crystal & symmetry & system & functional & remark & result \\
\hline
cobalt monoaluminide (CoAl) & R$\bar{3}$m & - & vdW-DF-cx & - & mean density of states in a window of roughly ±0.2 eV centred on E$_F$ 0.913 states/eV per atom; average Fermi velocity 3.453 10⁵ m/s; spin polarization ratio near the Fermi energy -23.22 %; maximum spin magnetic moment on a single atom 0.617 Bohr magnetons \\
CHf$_3$N$_2$ & P6$_3$22 & (10$\bar{1}$0)-oriented surface, 14.2 Å thick film & r2SCAN meta-GGA & - & mean density of states in a window of roughly ±0.2 eV centred on E$_F$ 0.372 states/eV per atom \\
fluorite-type In$_2$Pt & - & - & DFT (PBE) & - & mean density of states in a window of roughly ±0.2 eV centred on E$_F$ 0.375 states/eV per atom; average Fermi velocity 11.46 10⁵ m/s \\
ordered Sn$_{0.5}$Si$_{0.5}$ & - & (100)-oriented film, thickness: approx. 11 Å & PBE+rVV10L & - & mean density of states in a window of roughly ±0.2 eV centred on E$_F$ 0.431 states/eV per atom \\
CMoNTa & P$\bar{6}$m2 & (11$\bar{2}$0)-oriented surface, 7.3 Å thick film & r2SCAN meta-GGA & - & mean density of states in a window of roughly ±0.2 eV centred on E$_F$ 0.462 states/eV per atom \\
rocksalt holmium monosulfide & - & - & r2SCAN meta-GGA & - & mean density of states in a window of roughly ±0.2 eV centred on E$_F$ 1.609 states/eV per atom; average Fermi velocity 1.816 10⁵ m/s; spin polarization ratio near the Fermi energy -82.31 %; maximum spin magnetic moment on a single atom 3.611 Bohr magnetons \\
bcc indium metal & - & (111)-oriented surface, 8.8 Å thick film & r2SCAN meta-GGA & doubtful & mean density of states in a window of roughly ±0.2 eV centred on E$_F$ 0.378 states/eV per atom \\
CoPdSi$_2$ & P2$_1$ & (001)-oriented surface, 4.7 Å thick film & DFT (PBE) & - & mean density of states in a window of roughly ±0.2 eV centred on E$_F$ 0.559 states/eV per atom \\
N$_3$Nb$_2$ & P$\bar{3}$m1 & (10$\bar{1}$0)-oriented surface, 10.4 Å thick film & DFT (PBEsol) & - & mean density of states in a window of roughly ±0.2 eV centred on E$_F$ 0.305 states/eV per atom \\
BaNiS$_2$ & P4/nmm & (100)-oriented surface, 4.3 Å thick film & DFT (PBEsol) & - & mean density of states in a window of roughly ±0.2 eV centred on E$_F$ 0.897 states/eV per atom \\
MoPt2-type Pt$_2$V & - & (001)-oriented surface, 16.8 Å thick film & rev-vdW-DF2 & - & mean density of states in a window of roughly ±0.2 eV centred on E$_F$ 1.030 states/eV per atom \\
IrLaP & I4$_1$md & - & DFT (PBEsol) & - & mean density of states in a window of roughly ±0.2 eV centred on E$_F$ 0.596 states/eV per atom \\
ordered TiSi$_{0.5}$Ge$_{0.5}$ & P2/m & (110)-oriented surface, 9.1 Å thick film & r2SCAN meta-GGA & - & mean density of states in a window of roughly ±0.2 eV centred on E$_F$ 0.684 states/eV per atom \\
BaS$_3$Ta & P6$_3$/mmc & (10$\bar{1}$0)-oriented surface, 5.9 Å thick film & DFT (PBEsol) & doubtful & mean density of states in a window of roughly ±0.2 eV centred on E$_F$ 0.337 states/eV per atom \\
CoFe$_4$ & C2/m & (001)-oriented surface, 10.3 Å thick film & RPBE & doubtful & mean density of states in a window of roughly ±0.2 eV centred on E$_F$ 2.131 states/eV per atom \\
HfTiSi4 & Amm2 & (010) surface, 7.2 Å film & RPBE & - & mean density of states in a window of roughly ±0.2 eV centred on E$_F$ 0.661 states/eV per atom \\